## Ni3P in Pm-3m
LDA results
minimum optical phonon frequency ω_min at the Γ point (imaginary modes negative): 141.7 cm-1

## BN, ultrathin sheet
PET-MAD-S 1.6 (machine-learned potential) results
minimum optical phonon frequency ω_min at the Γ point (imaginary modes negative): 696.9 cm-1

## Co5Y in P6/mmm
LDA results
remark: doubtful: the smearing may have much effect on the result
magnetization M: 1.09 μ_B/atom
lab value: saturation moment per atom = 1.35 μB

## In2PN in P-4m2
PBEsol results
E_form: -0.03 eV atom⁻¹

## MoWS4 in Pmma, at 2 GPa
r²SCAN+rVV10 results
CBM effective mass: 0.59 m₀

## CrNbN2 in P4/mmm, -3% uniaxial strain along [100]
PET-OMat-S (machine-learned potential) results
strain energy: 7.013 meV per atom
uniaxial stress σ (positive in tension): -7.030 GPa

## NiPd2CoGe4 in Pm, -1.5% biaxial strain in the (001) plane
PBE results
longest Pd bond length in the first coordination shell: 2.953 Å
lattice strain perpendicular to the (001) planes: 1.630 %

## Ga3B3As2Sb4 in Cm
PBE+D3(BJ) results
mean atomic volume: 21.5 Å3/atom